DFT results

CaGe₃Te₄ (R3m)
functional: r2SCAN+rVV10
density-of-states mass of the electrons: 0.48 mₑ
electron mass in the lightest direction: 0.15 mₑ
electron mass in the heaviest direction: 0.42 mₑ
electrons' distance to the next band at their edge: 0.00 eV
density-of-states mass of the holes: 2.80 mₑ
hole mass in the lightest direction: 0.44 mₑ